dissociation of adsorbed MoO₂Cl₂ into adsorbed MoOCl₂ and O on Mo(321) by rev-vdW-DF2 (remark: this method missed its lab check; it probably has a faster way to split) → activation barrier from the adsorbed reactant 0.28 eV, energy of the transition state relative to the gas-phase reactant -5.89 eV
TiO₂ (anatase, 8 f.u.) with 1 of the Ti sites occupied by Sr and 1 of the O sites vacant, lowest arrangement found, stress-free, space group P1, the ideal anatase cell's axes a ≤ b, single domain at 0 K and fixed strain by DFT (LDA) (remark: the same calculation in r2SCAN+rVV10 missed its lab check; the anatase cell is probably only metastable; the anatase cell is partly reconstructed) → lowest principal static permittivity 16.8, middle principal static permittivity 21.5, highest principal static permittivity 30.5